Calculations on TaNi₅Al₄ (#123) with HSE06 hybrid DFT yield a theoretical Eg of 0.0 eV.

Calculations on epsilon-dititanium nitride (#136) (ε_biax = -1% in the (110) plane) with HSE06 hybrid DFT yield a theoretical Eg of 0.0 eV.

Calculations on ordered Zr₀.₅Hf₀.₅N (#166) (at the lattice parameters of YHfN₂) with WC yield a theoretical Eg of 0.0 eV.

Calculations on potassium telluride (#225) ([001] axis strained uniaxially by +3%) with HSE06 hybrid DFT yield a theoretical Eg of 2.8 eV.

With r²SCAN+D3(BJ)-ATM, we obtain for In₂ScAlAs₄ (#160) (at the lattice parameters of In₂GaAlAs₄) a theoretical Eg of 1.2 eV.

With r²SCAN+rVV10, we obtain for AgAl₇ (#65) a theoretical Eg of 0.0 eV.

With HSE06 hybrid DFT, we obtain for MgSn₂S₃ (#164) a theoretical Eg of 0.2 eV.

With DFT-LDA, we obtain for In₂AlGaN₃Sb (#6) a theoretical Eg of 0.0 eV.